{"formula": "Fe2Pt3Ni3", "sg": "Pmm2", "case": "+0.8% biaxial strain in the (001) plane", "xc": "GGA-PBEsol", "length of lattice vector a [Å]": 3.670, "lattice parameter b [Å]": 5.331, "c [Å]": 5.205, "crystallographic density Dx [g/cc]": 14.24, "mean nearest-neighbour distance [Å]": 2.494, "shortest bond length from Pt to its first coordination sphere [Å]": 2.457}
{"formula": "TiTaW2Mo4", "sg": "R-3m", "xc": "GGA-PBEsol", "length of lattice vector a [Å]": 4.454, "c [Å]": 21.83, "crystallographic density Dx [g/cc]": 13.02, "mean nearest-neighbour distance [Å]": 2.712, "shortest bond length from Ta to its first coordination sphere [Å]": 2.730, "maximum first-shell bond length around tantalum [Å]": 2.737}
{"formula": "Te2MoO9", "sg": "P-3m1, no. 164", "case": "at 6 GPa", "xc": "GGA-PBEsol", "length of lattice vector a [Å]": 5.299, "c [Å]": 6.490, "crystallographic density Dx [g/cc]": 5.209, "mean nearest-neighbour distance [Å]": 1.870, "shortest bond length from O to its first coordination sphere [Å]": 1.867, "maximum first-shell bond length around oxygen [Å]": 1.880}
{"formula": "ordered CdS0.5Se0.5", "sg": "R3m, no. 160", "xc": "DFT-LDA", "length of lattice vector a [Å]": 4.168, "c [Å]": 20.46, "crystallographic density Dx [g/cc]": 5.436, "mean nearest-neighbour distance [Å]": 2.527}
{"formula": "Sn3Si3C4Ge2", "sg": "P3m1, no. 156", "xc": "rev-vdW-DF2", "length of lattice vector a [Å]": 3.354, "c [Å]": 20.67, "crystallographic density Dx [g/cc]": 5.226, "mean nearest-neighbour distance [Å]": 2.116, "shortest bond length from C to its first coordination sphere [Å]": 1.883, "maximum first-shell bond length around carbon [Å]": 2.179}
{"formula": "hafnium(IV) telluride (HfTe2)", "sg": "Pa-3, no. 205", "xc": "r2SCAN meta-GGA", "length of lattice vector a [Å]": 7.096, "crystallographic density Dx [g/cc]": 8.062, "mean nearest-neighbour distance [Å]": 2.908}
{"formula": "lanthanum lutetium oxide (LaLuO3)", "sg": "C2/m, no. 12", "xc": "r2SCAN meta-GGA", "length of lattice vector a [Å]": 13.43, "lattice parameter b [Å]": 3.823, "c [Å]": 6.461, "crystallographic density Dx [g/cc]": 8.160, "mean nearest-neighbour distance [Å]": 2.265, "lattice parameter β (conventional cell) [degrees]": 117.4}
{"formula": "CdZnSSe", "sg": "Pmm2, no. 25", "case": "+0.75% biaxial strain parallel to (100)", "xc": "GGA-PBEsol", "length of lattice vector a [Å]": 3.976, "lattice parameter b [Å]": 4.085, "c [Å]": 5.830, "crystallographic density Dx [g/cc]": 5.065, "mean nearest-neighbour distance [Å]": 2.426, "shortest bond length from Cd to its first coordination sphere [Å]": 2.533}